Simulation summary

Pb3Cl2F4 [Amm2, no. 38] was studied in a learned potential, harmonic, on a structure that the potential relaxed and DFT didn't, where its frequency of the softest zone-centre optic mode with a machine-learning interatomic potential (negative when imaginary) equals -42 1/cm, its highest zone-centre mode wavenumber from an ML force field neglecting LO/TO splitting equals 337 1/cm, its minimum phonon frequency over cell-doubling q-points with a machine-learned interatomic potential (negative values denote imaginary frequencies) equals -49 1/cm, its MLIP minimum phonon frequency ω_min (negative if imaginary, otherwise 0) equals -49 1/cm and its maximum phonon frequency (machine-learning potential) equals 379 1/cm.
Within a learned potential, harmonic, on a structure that the potential relaxed and DFT didn't, Sn3Mg4Sr [P4/mmm, no. 123] (element: Sr) is found to have a frequency of the softest zone-centre optic mode with a machine-learning interatomic potential (negative when imaginary) of 38 1/cm, a highest zone-centre mode wavenumber from an ML force field neglecting LO/TO splitting of 268 1/cm, a minimum phonon frequency over cell-doubling q-points with a machine-learned interatomic potential (negative values denote imaginary frequencies) of 26 1/cm, a MLIP minimum phonon frequency ω_min (negative if imaginary, otherwise 0) of 0 1/cm, a maximum phonon frequency (machine-learning potential) of 273 1/cm and a ⟨ωph⟩ (ML potential) of 149 1/cm.
Within PET-MAD, harmonic, on a structure that the potential relaxed and DFT didn't, MoO3·H2O [Cmc21, no. 36] is found to have a frequency of the softest zone-centre optic mode with a machine-learning interatomic potential (negative when imaginary) of -205 1/cm, a highest zone-centre mode wavenumber from an ML force field neglecting LO/TO splitting of 3642 1/cm, a minimum phonon frequency over cell-doubling q-points with a machine-learned interatomic potential (negative values denote imaginary frequencies) of -217 1/cm, a MLIP minimum phonon frequency ω_min (negative if imaginary, otherwise 0) of -217 1/cm and a maximum phonon frequency (machine-learning potential) of 3652 1/cm.
potassium orthovanadate [Pnma, no. 62] was studied in a learned potential, harmonic, on a structure that the potential relaxed and DFT didn't, where its frequency of the softest zone-centre optic mode with a machine-learning interatomic potential (negative when imaginary) equals -14 1/cm, its highest zone-centre mode wavenumber from an ML force field neglecting LO/TO splitting equals 872 1/cm, its minimum phonon frequency over cell-doubling q-points with a machine-learned interatomic potential (negative values denote imaginary frequencies) equals -19 1/cm, its MLIP minimum phonon frequency ω_min (negative if imaginary, otherwise 0) equals -19 1/cm and its maximum phonon frequency (machine-learning potential) equals 895 1/cm.
AuLiTe [F-43m, no. 216] (element: Te) was studied in a learned potential, harmonic, on a structure that the potential relaxed and DFT didn't, where its frequency of the softest zone-centre optic mode with a machine-learning interatomic potential (negative when imaginary) equals 101 1/cm, its highest zone-centre mode wavenumber from an ML force field neglecting LO/TO splitting equals 237 1/cm, its minimum phonon frequency over cell-doubling q-points with a machine-learned interatomic potential (negative values denote imaginary frequencies) equals 26 1/cm, its MLIP minimum phonon frequency ω_min (negative if imaginary, otherwise 0) equals 0 1/cm, its maximum phonon frequency (machine-learning potential) equals 295 1/cm and its ⟨ωph⟩ (ML potential) equals 143 1/cm.
NaSr3SbO6 [R-3c] (element: Sb) was studied in a learned potential, harmonic, on a structure that the potential relaxed and DFT didn't, where its frequency of the softest zone-centre optic mode with a machine-learning interatomic potential (negative when imaginary) equals 108 1/cm, its highest zone-centre mode wavenumber from an ML force field neglecting LO/TO splitting equals 659 1/cm, its minimum phonon frequency over cell-doubling q-points with a machine-learned interatomic potential (negative values denote imaginary frequencies) equals 76 1/cm, its MLIP minimum phonon frequency ω_min (negative if imaginary, otherwise 0) equals 0 1/cm, its maximum phonon frequency (machine-learning potential) equals 670 1/cm and its ⟨ωph⟩ (ML potential) equals 303 1/cm.
Within PET-MAD, harmonic (on a structure that the potential relaxed and DFT didn't), BiSr2Li [Fm-3m, no. 225] (element: Sr) is found to have a frequency of the softest zone-centre optic mode with a machine-learning interatomic potential (negative when imaginary) of 66 1/cm, a highest zone-centre mode wavenumber from an ML force field neglecting LO/TO splitting of 214 1/cm, a minimum phonon frequency over cell-doubling q-points with a machine-learned interatomic potential (negative values denote imaginary frequencies) of -39 1/cm, a MLIP minimum phonon frequency ω_min (negative if imaginary, otherwise 0) of -41 1/cm and a maximum phonon frequency (machine-learning potential) of 214 1/cm.
Hf3Te4 [C2/m, no. 12] (element: Te) was studied in a learned potential, harmonic, on a structure that the potential relaxed and DFT didn't, where its frequency of the softest zone-centre optic mode with a machine-learning interatomic potential (negative when imaginary) equals 67 1/cm, its highest zone-centre mode wavenumber from an ML force field neglecting LO/TO splitting equals 194 1/cm, its minimum phonon frequency over cell-doubling q-points with a machine-learned interatomic potential (negative values denote imaginary frequencies) equals 34 1/cm, its MLIP minimum phonon frequency ω_min (negative if imaginary, otherwise 0) equals 0 1/cm, its maximum phonon frequency (machine-learning potential) equals 198 1/cm and its ⟨ωph⟩ (ML potential) equals 119 1/cm.
mercuric iodate [P3, no. 143] was studied in PET-MAD, harmonic (on a structure that the potential relaxed and DFT didn't), where its frequency of the softest zone-centre optic mode with a machine-learning interatomic potential (negative when imaginary) equals 35 1/cm, its highest zone-centre mode wavenumber from an ML force field neglecting LO/TO splitting equals 766 1/cm, its minimum phonon frequency over cell-doubling q-points with a machine-learned interatomic potential (negative values denote imaginary frequencies) equals 27 1/cm, its MLIP minimum phonon frequency ω_min (negative if imaginary, otherwise 0) equals 0 1/cm, its maximum phonon frequency (machine-learning potential) equals 775 1/cm and its ⟨ωph⟩ (ML potential) equals 309 1/cm.
Na2SrSnS4 [Fmm2] was studied in a learned potential, harmonic, on a structure that the potential relaxed and DFT didn't, where its frequency of the softest zone-centre optic mode with a machine-learning interatomic potential (negative when imaginary) equals 54 1/cm, its highest zone-centre mode wavenumber from an ML force field neglecting LO/TO splitting equals 366 1/cm, its minimum phonon frequency over cell-doubling q-points with a machine-learned interatomic potential (negative values denote imaginary frequencies) equals 22 1/cm, its MLIP minimum phonon frequency ω_min (negative if imaginary, otherwise 0) equals 0 1/cm, its maximum phonon frequency (machine-learning potential) equals 397 1/cm and its ⟨ωph⟩ (ML potential) equals 179 1/cm.
Within a learned potential, harmonic, on a structure that the potential relaxed and DFT didn't, K2LiCuSi4 [Ama2] is found to have a frequency of the softest zone-centre optic mode with a machine-learning interatomic potential (negative when imaginary) of 38 1/cm, a highest zone-centre mode wavenumber from an ML force field neglecting LO/TO splitting of 486 1/cm, a minimum phonon frequency over cell-doubling q-points with a machine-learned interatomic potential (negative values denote imaginary frequencies) of 20 1/cm, a MLIP minimum phonon frequency ω_min (negative if imaginary, otherwise 0) of 0 1/cm, a maximum phonon frequency (machine-learning potential) of 488 1/cm and a ⟨ωph⟩ (ML potential) of 205 1/cm.
Within PET-MAD, harmonic (on a structure that the potential relaxed and DFT didn't), AuICl2 [R3m, no. 160] is found to have a frequency of the softest zone-centre optic mode with a machine-learning interatomic potential (negative when imaginary) of 14 1/cm, a highest zone-centre mode wavenumber from an ML force field neglecting LO/TO splitting of 335 1/cm, a minimum phonon frequency over cell-doubling q-points with a machine-learned interatomic potential (negative values denote imaginary frequencies) of -4 1/cm and a maximum phonon frequency (machine-learning potential) of 335 1/cm.
trisodium phosphate [P21212, no. 18] was studied in a learned potential, harmonic, on a structure that the potential relaxed and DFT didn't, where its frequency of the softest zone-centre optic mode with a machine-learning interatomic potential (negative when imaginary) equals 51 1/cm, its highest zone-centre mode wavenumber from an ML force field neglecting LO/TO splitting equals 1103 1/cm, its minimum phonon frequency over cell-doubling q-points with a machine-learned interatomic potential (negative values denote imaginary frequencies) equals -71 1/cm, its MLIP minimum phonon frequency ω_min (negative if imaginary, otherwise 0) equals -71 1/cm and its maximum phonon frequency (machine-learning potential) equals 1127 1/cm.
Within PET-MAD, harmonic (on a structure that the potential relaxed and DFT didn't), Ag2Pt2PdLa [Cmmm, no. 65] (element: La) is found to have a frequency of the softest zone-centre optic mode with a machine-learning interatomic potential (negative when imaginary) of 29 1/cm, a highest zone-centre mode wavenumber from an ML force field neglecting LO/TO splitting of 246 1/cm, a minimum phonon frequency over cell-doubling q-points with a machine-learned interatomic potential (negative values denote imaginary frequencies) of -22 1/cm, a MLIP minimum phonon frequency ω_min (negative if imaginary, otherwise 0) of -22 1/cm and a maximum phonon frequency (machine-learning potential) of 252 1/cm.
Within PET-OMAD, harmonic (on a structure that the potential relaxed and DFT didn't), PbHg3Mg4 [Im-3m, no. 229] (element: Hg) is found to have a frequency of the softest zone-centre optic mode with a machine-learning interatomic potential (negative when imaginary) of 20 1/cm, a highest zone-centre mode wavenumber from an ML force field neglecting LO/TO splitting of 219 1/cm, a minimum phonon frequency over cell-doubling q-points with a machine-learned interatomic potential (negative values denote imaginary frequencies) of 17 1/cm, a MLIP minimum phonon frequency ω_min (negative if imaginary, otherwise 0) of 0 1/cm, a maximum phonon frequency (machine-learning potential) of 222 1/cm and a ⟨ωph⟩ (ML potential) of 103 1/cm.
Within PET-MAD, harmonic (on a structure that the potential relaxed and DFT didn't), Sn4Ga2Sr [Cm, no. 8] (element: Sr) is found to have a frequency of the softest zone-centre optic mode with a machine-learning interatomic potential (negative when imaginary) of 40 1/cm, a highest zone-centre mode wavenumber from an ML force field neglecting LO/TO splitting of 207 1/cm, a minimum phonon frequency over cell-doubling q-points with a machine-learned interatomic potential (negative values denote imaginary frequencies) of 25 1/cm, a MLIP minimum phonon frequency ω_min (negative if imaginary, otherwise 0) of 0 1/cm, a maximum phonon frequency (machine-learning potential) of 208 1/cm and a ⟨ωph⟩ (ML potential) of 119 1/cm.
CuYSb2 [P4/nmm, no. 129] (element: Sb) was studied in a learned potential, harmonic, on a structure that the potential relaxed and DFT didn't, where its frequency of the softest zone-centre optic mode with a machine-learning interatomic potential (negative when imaginary) equals 49 1/cm, its highest zone-centre mode wavenumber from an ML force field neglecting LO/TO splitting equals 186 1/cm, its minimum phonon frequency over cell-doubling q-points with a machine-learned interatomic potential (negative values denote imaginary frequencies) equals 32 1/cm, its MLIP minimum phonon frequency ω_min (negative if imaginary, otherwise 0) equals 0 1/cm, its maximum phonon frequency (machine-learning potential) equals 191 1/cm and its ⟨ωph⟩ (ML potential) equals 124 1/cm.
Within a learned potential, harmonic, on a structure that the potential relaxed and DFT didn't, GeIr2Se2S [P21] (element: Ge) is found to have a frequency of the softest zone-centre optic mode with a machine-learning interatomic potential (negative when imaginary) of 118 1/cm, a highest zone-centre mode wavenumber from an ML force field neglecting LO/TO splitting of 366 1/cm, a minimum phonon frequency over cell-doubling q-points with a machine-learned interatomic potential (negative values denote imaginary frequencies) of 76 1/cm, a MLIP minimum phonon frequency ω_min (negative if imaginary, otherwise 0) of 0 1/cm, a maximum phonon frequency (machine-learning potential) of 371 1/cm and a ⟨ωph⟩ (ML potential) of 222 1/cm.
CuYTl2Se3 [R3m, no. 160] (element: Cu) was studied in PET-OMAD, harmonic (on a structure that the potential relaxed and DFT didn't), where its frequency of the softest zone-centre optic mode with a machine-learning interatomic potential (negative when imaginary) equals 33 1/cm, its highest zone-centre mode wavenumber from an ML force field neglecting LO/TO splitting equals 209 1/cm, its minimum phonon frequency over cell-doubling q-points with a machine-learned interatomic potential (negative values denote imaginary frequencies) equals 20 1/cm, its MLIP minimum phonon frequency ω_min (negative if imaginary, otherwise 0) equals 0 1/cm, its maximum phonon frequency (machine-learning potential) equals 237 1/cm and its ⟨ωph⟩ (ML potential) equals 102 1/cm.
MoZr6Sb2 [P-62m, no. 189] was studied in a learned potential, harmonic, on a structure that the potential relaxed and DFT didn't, where its frequency of the softest zone-centre optic mode with a machine-learning interatomic potential (negative when imaginary) equals 86 1/cm, its highest zone-centre mode wavenumber from an ML force field neglecting LO/TO splitting equals 209 1/cm, its minimum phonon frequency over cell-doubling q-points with a machine-learned interatomic potential (negative values denote imaginary frequencies) equals 54 1/cm, its MLIP minimum phonon frequency ω_min (negative if imaginary, otherwise 0) equals 0 1/cm, its maximum phonon frequency (machine-learning potential) equals 252 1/cm and its ⟨ωph⟩ (ML potential) equals 145 1/cm.
W2SnSr4O12 [R-3, no. 148] was studied in a learned potential, harmonic, on a structure that the potential relaxed and DFT didn't, where its frequency of the softest zone-centre optic mode with a machine-learning interatomic potential (negative when imaginary) equals 74 1/cm, its highest zone-centre mode wavenumber from an ML force field neglecting LO/TO splitting equals 884 1/cm, its minimum phonon frequency over cell-doubling q-points with a machine-learned interatomic potential (negative values denote imaginary frequencies) equals 25 1/cm, its MLIP minimum phonon frequency ω_min (negative if imaginary, otherwise 0) equals 0 1/cm, its maximum phonon frequency (machine-learning potential) equals 885 1/cm and its ⟨ωph⟩ (ML potential) equals 335 1/cm.
Within PET-MAD, harmonic (on a structure that the potential relaxed and DFT didn't), RaGe2Br6 [P4/mmm, no. 123] is found to have a frequency of the softest zone-centre optic mode with a machine-learning interatomic potential (negative when imaginary) of -43 1/cm, a highest zone-centre mode wavenumber from an ML force field neglecting LO/TO splitting of 173 1/cm, a minimum phonon frequency over cell-doubling q-points with a machine-learned interatomic potential (negative values denote imaginary frequencies) of -61 1/cm, a MLIP minimum phonon frequency ω_min (negative if imaginary, otherwise 0) of -61 1/cm and a maximum phonon frequency (machine-learning potential) of 208 1/cm.
Within a learned potential, harmonic, on a structure that the potential relaxed and DFT didn't, KIO3 [P212121] is found to have a frequency of the softest zone-centre optic mode with a machine-learning interatomic potential (negative when imaginary) of 51 1/cm, a highest zone-centre mode wavenumber from an ML force field neglecting LO/TO splitting of 819 1/cm, a minimum phonon frequency over cell-doubling q-points with a machine-learned interatomic potential (negative values denote imaginary frequencies) of 34 1/cm, a MLIP minimum phonon frequency ω_min (negative if imaginary, otherwise 0) of 0 1/cm, a maximum phonon frequency (machine-learning potential) of 844 1/cm and a ⟨ωph⟩ (ML potential) of 298 1/cm.
Within a learned potential, harmonic, on a structure that the potential relaxed and DFT didn't, NH3OF4 [R3, no. 146] is found to have a frequency of the softest zone-centre optic mode with a machine-learning interatomic potential (negative when imaginary) of 59 1/cm, a highest zone-centre mode wavenumber from an ML force field neglecting LO/TO splitting of 3153 1/cm, a minimum phonon frequency over cell-doubling q-points with a machine-learned interatomic potential (negative values denote imaginary frequencies) of 7 1/cm and a maximum phonon frequency (machine-learning potential) of 3181 1/cm.